Calculated properties

According to vdW-DF-C09, a 2D sheet of dehydroxylated pyrophyllite (Al2Si4O11) (1 layer) has an E_vac − E_CBM of 2.2 eV.